Calculated properties

formula  space group  theory  wavelength of the dip in R(λ) [nm]  reflectance at the dip [%]
orthorhombic La3B2N4  Immm, no. 71  r²SCAN  740  19
YPt7  Fm-3m  r²SCAN  420  48
tetragonal Ba2IrAuN  P4/mmm, no. 123  r2SCAN+rVV10  710  37
tetragonal Ti4Ni5Cu  P4/mmm, no. 123  r²SCAN  660  44
LaAuAl4Si2  R-3m  r²SCAN  420  46
BaPrMn2O5  P4/mmm  r2SCAN+U  740  6
orthorhombic BaAgAs2  Cmcm, no. 63  r2SCAN+rVV10  420  32
tetragonal TiNiPdCu  I-4m2, no. 119  r²SCAN  410  54